DFT results

1. h-TiAl2, under an applied pressure of 4.5 GPa: PBEsol+DMFT maximum dynamically screened moment of a d shell in the paramagnetic state 0.110 Bohr magnetons, largest instantaneous d-electron local moment 1.651 Bohr magnetons, quasiparticle mass renormalisation 1.150
2. δ′-Ti2N [No. 141], +2.4% uniaxial deformation along [001]: PBEsol+DMFT maximum dynamically screened moment of a d shell in the paramagnetic state 0.094 Bohr magnetons, largest instantaneous d-electron local moment 1.557 Bohr magnetons, quasiparticle mass renormalisation 1.203
3. Pd3ZnO6 [No. 65]: PBEsol+DMFT maximum dynamically screened moment of a d shell in the paramagnetic state 0.000 Bohr magnetons, largest instantaneous d-electron local moment 0.879 Bohr magnetons
4. WCo2Pt [P4/mmm]: PBEsol+DMFT maximum dynamically screened moment of a d shell in the paramagnetic state 0.180 Bohr magnetons, largest instantaneous d-electron local moment 1.476 Bohr magnetons, quasiparticle mass renormalisation 1.304
5. Sc3Hf2TaCo6 [No. 65]: PBEsol+DMFT maximum dynamically screened moment of a d shell in the paramagnetic state 0.439 Bohr magnetons, largest instantaneous d-electron local moment 1.482 Bohr magnetons, quasiparticle mass renormalisation 1.676
6. Fe2NiAl3 [No. 123], keeping the Fe2IrAl3 lattice: PBEsol+DMFT maximum dynamically screened moment of a d shell in the paramagnetic state 0.629 Bohr magnetons, largest instantaneous d-electron local moment 1.764 Bohr magnetons, quasiparticle mass renormalisation 1.716
7. CoV3P4 [Pm]: PBEsol+DMFT maximum dynamically screened moment of a d shell in the paramagnetic state 0.364 Bohr magnetons, largest instantaneous d-electron local moment 1.868 Bohr magnetons, quasiparticle mass renormalisation 1.363
8. La2CoIr3B4C2 [No. 115]: PBEsol+DMFT maximum dynamically screened moment of a d shell in the paramagnetic state 0.508 Bohr magnetons, largest instantaneous d-electron local moment 1.484 Bohr magnetons, quasiparticle mass renormalisation 1.391